DFT results

PtCu3Al (R3m) by WC → near-Fermi-level density of states (DOS, window half-width ≈ 0.4 eV) 0.390 states/eV per atom
Ba<sub>2</sub>Rh (P-3m1) by r²SCAN+SOC → near-Fermi-level density of states (DOS, window half-width ≈ 0.4 eV) 0.605 states/eV per atom
TaMoSiC3 (Cm) by r2SCAN → Θ<sub>D</sub> (elastic) 485.8 K
Nb2CuAl3 (R-3m), neutral Al vacancy, 24-atom cell by optB88-vdW → calculated HOMO-LUMO gap 0.000 eV
CrRh8, (100) film, about 8 Å thick ({110} on the underlying cubic axes), with Au for the outermost Rh by LDA → near-Fermi-level density of states (DOS, window half-width ≈ 0.2 eV) 1.050 states/eV per atom, largest single-site spin moment (m<sub>max</sub>) 0.000 Bohr magnetons
thortveitite-type Y<sub>2</sub>Si<sub>2</sub>O<sub>7</sub>, point defect Mn<sub>Si</sub>, 1 out of 6 by PBEsol → total spin magnetic moment of the cell 3 Bohr magnetons, largest single-site spin moment (m<sub>max</sub>) 2.236 Bohr magnetons
Pt<sub>9</sub>Zn<sub>2</sub>In (P4/mmm), point defect V<sub>Zn</sub><sup>×</sup>, 24-atom host supercell, chemical potentials taken from the elemental phases by HSE06 (remark: doubtful: it includes the strain energy of another functional's geometry) → E<sub>form</sub> 2.66 eV
MnFe4PdNi4 (P4mm), Pt substituting for Fe (site 2 of 4), 25% Pt by OFR2 (remark: doubtful) → total spin magnetic moment of the cell 14.99 Bohr magnetons
Sr<sub>3</sub>Sc<sub>4</sub>O<sub>9</sub> (R3), point defect Pb<sub>Sc</sub> (site 2 of 4), 1 out of 8 by HSE06 (remark: doubtful: it includes the strain energy of another functional's geometry) → substitution energy E<sub>sub</sub> 7.97 eV
Ru2CoAl3 (I4/mmm), Fe substituting for Co, 25% Fe by WC (remark: doubtful) → near-Fermi-level density of states (DOS, window half-width ≈ 0.4 eV) 0.637 states/eV per atom
BaTa<sub>2</sub>Se<sub>2</sub>S<sub>4</sub> (Cm) by r2SCAN → hole effective mass (harmonic mean over directions) 0.549 m_e
Ba6Cu3Al2Ga19 (P1), close pair by PBEsol (remark: doubtful) → near-Fermi-level density of states (DOS, window half-width ≈ 0.4 eV) 0.351 states/eV per atom
In<sub>3</sub>Ga<sub>2</sub>P<sub>2</sub>Sb<sub>3</sub> (R3m), (11-20) facet, 8.6 Å thick film by r2SCAN → specific surface energy 0.40 J/m2
HoOH (F-43m) by PBEsol+U → calculated largest E<sub>g</sub> near the Fermi energy 3.237 eV, calculated HOMO-LUMO gap 3.237 eV
WPt<sub>2</sub>Ge<sub>3</sub> (Pmc2<sub>1</sub>), point defect Ge<sub>i</sub><sup>×</sup>, 24-atom host supercell, chemical potentials taken from the elemental phases by r²SCAN+SOC (remark: doubtful: it includes the strain energy of another functional's geometry) → E<sub>form</sub> 5.10 eV
Ba<sub>2</sub>SrPbSe<sub>4</sub> (P2/m) by HSE06 → calculated largest E<sub>g</sub> near the Fermi energy 2.854 eV, calculated HOMO-LUMO gap 2.854 eV
InMnF<sub>3</sub> (Ama2), (100) facet, 6.1 Å thick film by HSE06 (remark: not the ground state) → IP 6.00 eV
TiCoAl (Cmcm) by LDA → near-Fermi-level density of states (DOS, window half-width ≈ 0.2 eV) 0.740 states/eV per atom
Ti<sub>2</sub>Ni<sub>3</sub>Si<sub>4</sub> (P2<sub>1</sub>/c), point defect Hf<sub>Ti</sub>, 1 out of 8 by r²SCAN-L → near-Fermi-level density of states (DOS, window half-width ≈ 0.4 eV) 0.460 states/eV per atom
PtCdAg<sub>3</sub> (Cm) by r2SCAN → mass per unit volume 12.17 g/cm^3, mean NN distance 2.846 Å, lattice parameter a 9.001 Å, length of lattice vector b 4.150 Å, c 6.379 Å, conventional unit cell angle β 133.7 deg
CsHgTlCl<sub>6</sub> (P312), point defect Pb<sub>Tl</sub>, 1 out of 6 by r2SCAN → total spin magnetic moment of the cell 1 Bohr magnetons, largest single-site spin moment (m<sub>max</sub>) 0.212 Bohr magnetons
ZrTaW<sub>2</sub>C<sub>4</sub> (P2<sub>1</sub>/m), (010) facet, 7.8 Å thick film by r²SCAN+SOC (remark: doubtful: it includes the strain energy of another functional's geometry) → specific surface energy 3.05 J/m2
Pb7S2Te5 (P-1), Na substituting for Pb (next to 6 Te), 1 in 14 by r2SCAN → lattice parameter a 4.476 Å, length of lattice vector b 10.04 Å, c 11.01 Å, ⟨d⟩ from the doped site to its 6 NNs 3.214 Å, ΔV/V (per-atom volumes) -1.238 %
YSc<sub>3</sub>Al<sub>4</sub> (Im-3m) by HSE06 → near-Fermi-level density of states (DOS, window half-width ≈ 0.4 eV) 0.332 states/eV per atom, energy of mixing ΔE<sub>mix</sub> (reference states: YAl and ScAl, both in space group Pm-3m) 31.02 meV atom⁻¹